DFT results

Ge3Si3P4As2, sheet, +1% biaxial strain in its plane / HSE06@PBE / computed lowest direct bandgap 2.479 eV
NiAs-type PtSn / DFT-PBE (remark: without LO-TO splitting) / highest optical phonon frequency at Γ 178 cm^-1